melt-quenched amorphous InGaZnO$_4$ (quench rate 3 K/ps), O atom (bonded to 3 In and 1 Zn; 3.22 Å from the defect) at interstitial H (charge +1; as a hydroxyl; nearest metals Ga at 2.5 Å, Ga at 2.5 Å, In at 2.7 Å, In at 2.7 Å and In at 3.0 Å) by DFT (r2SCAN) (remark: such values missed their lab check; a learned potential made the glass; the sign means little, as η is near 1) => nuclear quadrupole coupling constant C_Q of ¹⁷O 2.59 MHz, asymmetry parameter η of the electric field gradient tensor 0.95
amorphous indium gallium zinc oxide with an atomic ratio of In:Ga:Zn = 1:3:6, O atom (bonded to 1 Ga and 2 Zn; 3.85 Å from the defect) at interstitial H (charge -1; as a hydroxyl; nearest metals Zn at 2.5 Å, Zn at 2.5 Å, Zn at 2.6 Å, Zn at 2.8 Å and Zn at 3.0 Å) by HSE06 on r²SCAN geometries (remark: such values missed their lab check; a learned potential made the glass; it may ionize in a larger cell; metals trap two of the electrons, and in HSE06 such forms are almost never as stable as charge +1; the sign means little, as η is near 1) => nuclear quadrupole coupling constant C_Q of ¹⁷O 3.41 MHz
amorphous indium gallium zinc oxide with an atomic ratio of In:Ga:Zn = 1:1:2, O atom (bonded to 1 Ga and 2 Zn; to 1 In, 1 Ga and 2 Zn without the defect; 2.49 Å from the defect) at an O vacancy (charge 0; the missing O was bonded to 1 In, 1 Ga and 2 Zn; nearest metals In at 1.5 Å, Zn at 2.2 Å, Zn at 2.3 Å, Ga at 2.7 Å and Zn at 3.5 Å) by LAK on r²SCAN geometries (remark: such values missed their lab check; a learned potential made the glass) => nuclear quadrupole coupling constant C_Q of ¹⁷O 4.56 MHz
amorphous indium gallium oxide with an atomic In:Ga ratio of 1:2, O atom (bonded to 1 In and 2 Ga; 2.41 Å from the defect) at interstitial H (charge +1; as a hydroxyl; nearest metals Ga at 2.4 Å, Ga at 2.4 Å, Ga at 2.7 Å, Ga at 2.8 Å and Ga at 3.0 Å) by LAK on r²SCAN geometries (remark: such values missed their lab check; a learned potential made the glass; includes a lasting rearrangement of the glass) => nuclear quadrupole coupling constant C_Q of ¹⁷O 5.32 MHz
amorphous gallium zinc oxide with an atomic Ga:Zn ratio of 1:2, O atom (bonded to 1 Ga and 2 Zn; 3.36 Å from the defect) at an O vacancy (charge +2; the missing O was bonded to 1 Ga and 2 Zn; nearest metals Zn at 2.5 Å, Zn at 2.5 Å, Ga at 2.9 Å, Ga at 3.1 Å and Ga at 3.4 Å) by LAK on r²SCAN geometries (remark: such values missed their lab check; a learned potential made the glass; includes a lasting rearrangement of the glass) => nuclear quadrupole coupling constant C_Q of ¹⁷O 4.62 MHz
amorphous indium gallium zinc oxide with an atomic ratio of In:Ga:Zn = 1:1:4, O atom (bonded to 1 In, 1 Ga and 2 Zn; 3.44 Å from the defect) at an O vacancy (charge +2; the missing O was bonded to 2 Ga and 1 Zn; nearest metals Zn at 2.6 Å, Ga at 3.0 Å, Zn at 3.1 Å, Ga at 3.1 Å and In at 3.1 Å) by HSE06 on r²SCAN geometries (remark: such values missed their lab check; a learned potential made the glass; includes a lasting rearrangement of the glass) => nuclear quadrupole coupling constant C_Q of ¹⁷O 3.88 MHz
amorphous indium gallium zinc oxide with an atomic ratio of In:Ga:Zn = 1:3:2, O atom (bonded to 1 In, 1 Ga and 1 Zn at 1.82 to 2.11 Å), defect-free, quenched sample 5 by HSE06 on r²SCAN geometries (remark: such values missed their lab check; a learned potential made the glass) => nuclear quadrupole coupling constant C_Q of ¹⁷O 5.38 MHz